CuAl4P3S2 (No. 119) was studied in r2SCAN+rVV10, where its computed dE_g/d ln V equals 0.87 eV, its pressure derivative of the band gap equals -9.6 meV per GPa and its computed volume deformation potential of the minimum direct band gap equals 0.17 eV.